Task: estimate the r2SCAN+U+rVV10 result for KCaMnCl6 [C2/c].
Answer: E_hull 53 meV atom⁻¹ and crystal density 2.27 g cm⁻³

Task: estimate the r2SCAN meta-GGA result for orthorhombic CoPdGe2 [Pmc21].
Answer: average volume per atom 14.5 Å³/atom

Q: What does r2SCAN meta-GGA give for La4N2BrCl [P-6m2]?
A: The reflectance dip wavelength is 440 nm and the dip reflectivity R_dip is 8 %.

Q: What does r2SCAN meta-GGA give for hexagonal ScPt2Ge [P63/mmc]?
A: The perceptual lightness L* is 69, the a* is 8, the CIELAB b* is 2 and the chroma (C*ab) is 9.

Task: estimate the r2SCAN meta-GGA result for tetragonal ZrRuAl2 [P4/mmm].
Answer: EFG tensor eigenvalue Vzz for Zr 1.51 ×10²¹ V/m², EFG asymmetry parameter η at the Zr site 0.00, magnitude of e²qQ/h at the Zr site 6.41 MHz, highest-frequency Zr NQR line 1.92 MHz, EFG tensor eigenvalue Vzz for Ru 2.67 ×10²¹ V/m² and EFG asymmetry parameter η at the Ru site 0.00

Task: estimate the r2SCAN+rVV10 result for Rb2Y2Se3S [P3m1].
Answer: mean Bader basin volume V_Bader of Rb 27.9 Å3, mean Bader basin volume V_Bader of Y 15.2 Å3, mean Bader basin volume V_Bader of Se 37.8 Å3 and mean Bader basin volume V_Bader of S 34.5 Å3

Task: estimate the r2SCAN+rVV10 result for ZrTe3 [Cmcm].
Answer: Im ε_inter at ħω = 0.5 eV 9.5, Im ε_inter at ħω = 0.75 eV 13, Im ε_inter at ħω = 1 eV 17, Im ε_inter at ħω = 1.25 eV 14, Im ε_inter at ħω = 1.5 eV 14 and Im ε_inter at ħω = 2 eV 8.0

Q: What does r2SCAN+rVV10 give for tetragonal Sr2Pd3AuBi4 [P-4m2]?
A: The average QTAIM charge of Sr is 1.44 e, the average QTAIM charge of Pd is -0.69 e, the average QTAIM charge of Au is -0.74 e and the average QTAIM charge of Bi is -0.02 e.

Q: What does r2SCAN+U+rVV10 give for CdMn3I8 [R-3m]?
A: The n(Cd 4d) per atom summed over filled states is 10, the cadmium 4d band centre (filled states only, valence band top at zero) is -8.03 eV, the n(Mn 3d) per atom summed over filled states is 5.2, the manganese 3d band centre (filled states only, valence band top at zero) is -3.87 eV, the n(I 5p) per atom summed over filled states is 5.5 and the iodine 5p band centre (filled states only, valence band top at zero) is -1.89 eV.

Q: What does r2SCAN meta-GGA give for tetragonal La2Pt3AgZn4 [P-4m2]?
A: The La 5d PDOS at EF (states/eV/La atom) is 0.93, the La 4f PDOS at EF (states/eV/La atom) is 0.12, the Pt 5d PDOS at EF (states/eV/Pt atom) is 0.24, the Ag 4d PDOS at EF (states/eV/Ag atom) is 0.075 and the Zn 3d PDOS at EF (states/eV/Zn atom) is 0.010.

Q: What does r2SCAN+U give for trigonal Sr3CrSb2O9 [P-3m1]?
A: The ΔEf is -2.46 eV atom⁻¹.

Task: estimate the r2SCAN meta-GGA result for orthorhombic RbGe2N3 [Cmc21].
Answer: mh* (∥ a) 0.90 m0, hole effective mass along the c axis 2.2 m0 and hole effective mass along b 3.6 m0

Task: estimate the r2SCAN meta-GGA result for tetragonal V2MnB2 [P4/mbm].
Answer: average QTAIM charge of V 1.19 e, average QTAIM charge of Mn -0.03 e and average QTAIM charge of B -1.17 e

Task: estimate the r2SCAN meta-GGA result for rhombohedral Cr2GaC (chromium gallium carbide) [R-3m].
Answer: (ρλ)_max (worst transport axis) 47.6 ×10⁻¹⁶ Ω m²

Q: What does r2SCAN meta-GGA give for tetragonal Ca2Ag3InSn4 [P-4m2]?
A: The ε′(633 nm) is 4.2 and the dielectric loss factor ε″ at 633 nm wavelength is 20.

Task: estimate the r2SCAN+rVV10 result for tetragonal Mg10PtBi4 [I4/m].
Answer: E_hull 0.0 meV atom⁻¹, cohesion energy 2.67 eV atom⁻¹, crystal density 5.33 g cm⁻³ and formation energy with SOC -0.348 eV atom⁻¹

Q: What does r2SCAN meta-GGA give for tetragonal Ta4GeP [P4/mcc]?
A: The closest Ta–P contact distance is 2.56 Å and the Ge–Ge nearest-neighbor distance is 2.59 Å.

Task: estimate the r2SCAN+rVV10 result for monoclinic LiAsI4 [C2/c].
Answer: EFG tensor eigenvalue Vzz for Li 0.10 ×10²¹ V/m², EFG asymmetry parameter η at the Li site 0.07, magnitude of e²qQ/h at the Li site 0.097 MHz, highest-frequency Li NQR line 0.048 MHz, EFG tensor eigenvalue Vzz for As 6.56 ×10²¹ V/m² and EFG asymmetry parameter η at the As site 0.46

Q: What does r2SCAN meta-GGA give for CoNiSb4 [P2/m]?
A: The perceptual lightness L* is 81, the a* is 0.00, the CIELAB b* is 1 and the chroma (C*ab) is 1.

Task: estimate the r2SCAN meta-GGA result for tetragonal Rb2NaSnOF5 [I4mm].
Answer: calculated Eg 3.51 eV

Q: What does r2SCAN meta-GGA give for hexagonal Sc6FeSn2 [P-62m] (remark: metallic, and in good metals electrons carry most of the heat)?
A: The K/G is 1.67, the longitudinal sound velocity is 5.32 km s⁻¹, the transverse speed of sound is 3.07 km s⁻¹, the mean sound speed is 3.41 km s⁻¹, the Debye temperature TD is 360 K and the minimum lattice thermal conductivity κ_min is 0.80 W/m·K.

Q: What does r2SCAN shifted to the HSE06 gap give for BeSiAsP [Cc]?
A: The refractive index in the long-wavelength limit is 2.99, the electronic dielectric constant is 8.93, the real part of the complex refractive index at 589 nm is 3.24, the zero-frequency electronic birefringence Δn(0) is 0.035, the birefringence at 589 nm is 0.053 and the direct absorption edge (α = 1 μm⁻¹) is 2.98 eV.

Task: estimate the r2SCAN+rVV10 shifted to the HSE06 gap result for Rb3CeDy2S6 [C2/m] (remark: 4f levels left out).
Answer: direct absorption edge (α = 1 μm⁻¹) 3.21 eV, calculated absorption onset relative to the band gap 0.26 eV, direct absorption edge (α = 10 μm⁻¹) 5.43 eV, α at 589 nm (direct transitions only) 0.00 per μm and theoretical maximum power conversion efficiency of a 0.5 μm thick solar cell from direct absorption 2.3 %

Task: estimate the r2SCAN meta-GGA result for tetragonal Ba4CaZr5O15 [I-42m].
Answer: mean Bader basin volume V_Bader of Ba 22.2 Å3, mean Bader basin volume V_Bader of Ca 13.5 Å3, mean Bader basin volume V_Bader of Zr 9.9 Å3 and mean Bader basin volume V_Bader of O 14.1 Å3

Task: estimate the r2SCAN meta-GGA result for monoclinic Li2InRhO4 [P2/m].
Answer: E_hull 24 meV atom⁻¹, cohesion energy 4.46 eV atom⁻¹ and crystal density 6.08 g cm⁻³

Q: What does r2SCAN meta-GGA give for LaMg4Sn2 [P42/mnm]?
A: The mean Bader basin volume V_Bader of La is 26.9 Å3, the mean Bader basin volume V_Bader of Mg is 10.1 Å3 and the mean Bader basin volume V_Bader of Sn is 52.1 Å3.

Q: What does r2SCAN+rVV10 give for orthorhombic PbCdOF2 [Cmcm]?
A: The E_hull is 14 meV atom⁻¹, the cohesion energy is 3.88 eV atom⁻¹, the crystal density is 8.05 g cm⁻³ and the formation energy with SOC is -2.004 eV atom⁻¹.

Q: What does r2SCAN meta-GGA give for tetragonal Y2MgCo [P4/mmm]?
A: The mean Bader basin volume V_Bader of Y is 19.5 Å3, the mean Bader basin volume V_Bader of Mg is 29.4 Å3 and the mean Bader basin volume V_Bader of Co is 27.6 Å3.

Q: What does r2SCAN+U shifted to the HSE06 gap give for Ac2NiMnO6 [C2/m]?
A: The refractive index in the long-wavelength limit is 2.36, the electronic dielectric constant is 5.59, the real part of the complex refractive index at 589 nm is 2.51, the zero-frequency electronic birefringence Δn(0) is 0.009, the birefringence at 589 nm is 0.012 and the direct absorption edge (α = 1 μm⁻¹) is 3.32 eV.

Q: What does r2SCAN+rVV10 give for K2UTiSe4 [P2/m]?
A: The calculated Eg is 0.23 eV.

Q: What does r2SCAN+U+rVV10 give for monoclinic PbMnO3 (lead manganite) [P2/c]?
A: The mean Bader basin volume V_Bader of Pb is 25.2 Å3, the mean Bader basin volume V_Bader of Mn is 7.2 Å3 and the mean Bader basin volume V_Bader of O is 13.6 Å3.

Task: estimate the r2SCAN meta-GGA result for monoclinic Sr2EuNbO6 [P21/c].
Answer: average volume per atom 14.4 Å³/atom